Calculated properties

- Chevrel-phase InMo6Se8, -1% (0001) biaxial strain: GFN1-xTB (tight binding) average volume per atom 19.6 Å³/atom
- AlB2-type CaSi2: PBEsol DOS within ~0.2 eV of EF 0.513 states/eV per atom